Simulation summary

- ZnLaYAl (F-43m): r²SCAN density of states within about 0.2 eV of the Fermi level 0.699 states/eV per atom, mean Fermi velocity 3.418 10⁵ m/s, Drude plasma energy (mean over directions) 3.247 eV, resistivity times mean free path, ρλ (mean over directions) 20.00 10⁻¹⁶ Ω m²
- B1 aluminum arsenide: vdW-DF3-opt1 density of states within about 0.2 eV of the Fermi level 0.421 states/eV per atom, mean Fermi velocity 7.425 10⁵ m/s, energy relative to the zinc blende structure 250.7 meV/atom
- HfZrSe3Te (P3m1), -2.25% uniaxial strain along [1-100], other dimensions held: rVV10 density of states within about 0.2 eV of the Fermi level 0.211 states/eV per atom, energy relative to the unstrained cell 3.885 meV/atom, uniaxial stress, positive in tension -2.047 GPa
- orthorhombic intermetallic WAl2 (Cmcm, #63): r²SCAN density of states within about 0.2 eV of the Fermi level 0.242 states/eV per atom, Drude plasma energy (mean over directions) 2.247 eV
- ScSbSe (P4/nmm): r2SCAN+SOC density of states within about 0.2 eV of the Fermi level 0.410 states/eV per atom
- tetragonal intermetallic RhIn2 (I4/mcm, #140): LDA (VWN) (remark: doubtful) density of states within about 0.2 eV of the Fermi level 0.530 states/eV per atom
- orthorhombic ordered In0.5Al0.5 (Cmcm, #63): HSE (remark: doubtful) density of states within about 0.2 eV of the Fermi level 0.378 states/eV per atom
- ScTiCu4GeAl (P4/mmm): DFT-LDA density of states within about 0.2 eV of the Fermi level 0.362 states/eV per atom
- CaTi2Ir2 (I4/mmm), at 2.5 GPa: DFT-LDA density of states within about 0.2 eV of the Fermi level 0.829 states/eV per atom
- monoclinic chromium copper telluride CrCuTe4 (P2/m, #10), +1.5% biaxial strain parallel to (100): r²SCAN density of states within about 0.2 eV of the Fermi level 0.283 states/eV per atom, spin polarisation near the Fermi level -15.17 %, largest spin moment on one atom 3.223 μB, energy relative to the unstrained cell 3.147 meV/atom, mean in-plane stress, positive in tension 1.238 GPa
- Sn5C2Si3 (R3m): HSE density of states within about 0.2 eV of the Fermi level 0.233 states/eV per atom
- tetragonal intermetallic BaMgAl3 (I-4m2, #119): r²SCAN density of states within about 0.2 eV of the Fermi level 0.344 states/eV per atom
- tetragonal intermetallic SrAgSn3 (I4mm, #107): GGA-PBEsol density of states within about 0.2 eV of the Fermi level 0.295 states/eV per atom, elastic constant C11 49.79 GPa, elastic constant C12 62.75 GPa, elastic constant C13 43.41 GPa, elastic constant C33 76.28 GPa, elastic constant C44 15.74 GPa
- tetragonal intermetallic Ta2WRu2 (I4mm, #107), using the Ta2WMo2 cell parameters: optB88-vdW density of states within about 0.2 eV of the Fermi level 1.432 states/eV per atom
- cubic titanium tin oxide Ti6Sn2O (Fm-3m, #225): PBEsol+U density of states within about 0.2 eV of the Fermi level 1.335 states/eV per atom
- LiCu3 (Pmm2), on the lattice of PdCu3: WC density of states within about 0.2 eV of the Fermi level 0.314 states/eV per atom
- SrCuGa3 (I4mm): OFR2 density of states within about 0.2 eV of the Fermi level 0.337 states/eV per atom
- orthorhombic intermetallic HfSn2 (Cmcm, #63), -1.5% biaxial strain parallel to (001): optPBE-vdW density of states within about 0.2 eV of the Fermi level 0.397 states/eV per atom, energy relative to the unstrained cell 3.312 meV/atom, mean in-plane stress, positive in tension -1.518 GPa
- cubic intermetallic NiSn (P213, #198): WC density of states within about 0.2 eV of the Fermi level 0.445 states/eV per atom
- tetragonal ruthenium diselenide (P42/mnm, #136): DFT-LDA density of states within about 0.2 eV of the Fermi level 0.470 states/eV per atom
- hexagonal hafnium selenide HfSe (P-6m2, #187): LAK density of states within about 0.2 eV of the Fermi level 0.066 states/eV per atom
- tetragonal intermetallic ScZrAu6 (P4/mmm, #123), using the ScZrRh6 cell parameters: GGA-PBEsol density of states within about 0.2 eV of the Fermi level 0.837 states/eV per atom
- monoclinic intermetallic LaPd2Sn2 (C2/m, #12): GAM (remark: doubtful: it relaxed to a cell whose proportions differ from the given one's by over 8%) density of states within about 0.2 eV of the Fermi level 0.719 states/eV per atom
- Pt2CuIn (I4/mmm): DFT-LDA density of states within about 0.2 eV of the Fermi level 0.279 states/eV per atom, mean Fermi velocity 9.589 10⁵ m/s